## InAu2CuTe4 (I-42m, tetragonal)
r2SCAN+rVV10 results
permittivity at 633 nm (ε1): 3.7
permittivity at 633 nm (ε2): 3.1

## ZrRhPd2 (P4/mmm)
r²SCAN results
permittivity at 633 nm (ε1): 26
permittivity at 633 nm (ε2): 31

## ZnAuAg4 (Amm2, orthorhombic)
r²SCAN results
permittivity at 633 nm (ε1): -21
permittivity at 633 nm (ε2): 5.9

## SnIn3Au (C2/m, monoclinic)
r²SCAN results
permittivity at 633 nm (ε1): -29
permittivity at 633 nm (ε2): 26

## Ir3Ga2Al (P4/mmm)
r²SCAN results
permittivity at 633 nm (ε1): 2.6
permittivity at 633 nm (ε2): 17

## LaAuAs (P3m1)
r²SCAN results
permittivity at 633 nm (ε1): 11
permittivity at 633 nm (ε2): 20

## GaHfIr2 (I4/mmm, tetragonal)
r²SCAN results
permittivity at 633 nm (ε1): 14
permittivity at 633 nm (ε2): 13

## GaNb4B2P (P-6m2, hexagonal)
r²SCAN results
permittivity at 633 nm (ε1): 8.1
permittivity at 633 nm (ε2): 21

## Ga2MgLa4 (R-3m, rhombohedral)
r²SCAN results
permittivity at 633 nm (ε1): 1.4
permittivity at 633 nm (ε2): 19

## AuZr2N (Cmcm, orthorhombic)
r²SCAN results
permittivity at 633 nm (ε1): -1.3
permittivity at 633 nm (ε2): 22

## NiNb2S6 (C2/m, monoclinic)
r2SCAN+rVV10 results
permittivity at 633 nm (ε1): 12
permittivity at 633 nm (ε2): 7.5

## AlNiSc2 (P4/mmm, tetragonal)
r²SCAN results
permittivity at 633 nm (ε1): 3.0
permittivity at 633 nm (ε2): 17